Experiment gives NiSi2 (Fm-3m) a work function of 5.03 eV. At the r2SCAN level, the (111) surface of NiSi2 (space group Fm-3m) (15.6 Å film) shows a workfunction of 4.66 eV.